Computed values

IrTiSi2(010) [Pmc21, #26], 14.0 Å slab | DFT (PBE) | work function: 4.68 eV